According to PET-OMat-S+D3(BJ) (machine-learned potential), ordered In0.75Ga0.25Se0.5S0.5 (P3m1, trigonal) has a lowest q = 0 optical phonon frequency ν_opt (minus sign if imaginary) of 19.25 1/cm.
At the PBEsol level, titanium dioxide (P4_2/mnm, tetragonal) (using the SnO2 cell parameters) shows a lowest q = 0 optical phonon frequency ν_opt (minus sign if imaginary) of -322.7 1/cm.
According to PET-OMAD-S (machine-learned potential), PbSb2Te4 (I-4m2, tetragonal) has a lowest q = 0 optical phonon frequency ν_opt (minus sign if imaginary) of -88.16 1/cm.
At the PBEsol level, MoAl2 (Fm-3m, cubic) (using the Al2Cu cell parameters) shows a lowest q = 0 optical phonon frequency ν_opt (minus sign if imaginary) of 324.5 1/cm.
At the PBE level, AgIn (P4/mmm) (+1% biaxial strain in the (100) plane, other dimensions held) shows a lowest q = 0 optical phonon frequency ν_opt (minus sign if imaginary) of 63.84 1/cm.
At the PET-OMAD-S (machine-learned potential) level, GeSi11 (Pmm2, orthorhombic) shows a lowest q = 0 optical phonon frequency ν_opt (minus sign if imaginary) of 84.84 1/cm.
According to PBEsol, rutile tin dioxide (P4_2/mnm, tetragonal) has a lowest q = 0 optical phonon frequency ν_opt (minus sign if imaginary) of 103.8 1/cm.
At the SevenNet-l3i5 (machine-learned potential) level, ZrTi2SrO6 (P4/mmm, tetragonal) shows a lowest q = 0 optical phonon frequency ν_opt (minus sign if imaginary) of -250.0 1/cm.
At the PET-OMat-S+D3(BJ) (machine-learned potential) level, a sheet of HgCl2 shows a lowest q = 0 optical phonon frequency ν_opt (minus sign if imaginary) of -33.08 1/cm.
According to MACE-MPA-0 (machine-learned potential), potassium bismuthate (Pm-3m, cubic) (using the KNbO3 cell parameters) has a lowest q = 0 optical phonon frequency ν_opt (minus sign if imaginary) of 79.17 1/cm.
At the SevenNet-l3i5+D3(BJ) (machine-learned potential) level, half-Heusler PdScSb (F-43m, cubic) shows a lowest q = 0 optical phonon frequency ν_opt (minus sign if imaginary) of 172.2 1/cm.
At the PBEsol level, fluorite-type cobalt disilicide (Fm-3m, cubic) ((110) in-plane biaxial strain of -0.75%) shows a lowest q = 0 optical phonon frequency ν_opt (minus sign if imaginary) of 340.9 1/cm.
According to PBEsol, a two-dimensional (2D) nanosheet of molybdenum ditelluride (uniaxial ΔL/L0 = -0.8% along the in-plane direction orthogonal to a shortest lattice vector) has a lowest q = 0 optical phonon frequency ν_opt (minus sign if imaginary) of 117.8 1/cm.
According to SevenNet-0+D3(BJ) (machine-learned potential), Zn5HgS4Se2 (Cm, monoclinic) has a lowest q = 0 optical phonon frequency ν_opt (minus sign if imaginary) of 33.03 1/cm.
At the r²SCAN level, Ag2BaO2 (I4_1/amd, tetragonal) shows a lowest q = 0 optical phonon frequency ν_opt (minus sign if imaginary) of 33.70 1/cm.
At the PBE level, ordered GaP0.25As0.5Sb0.25 (Amm2, orthorhombic) shows a lowest q = 0 optical phonon frequency ν_opt (minus sign if imaginary) of 46.66 1/cm.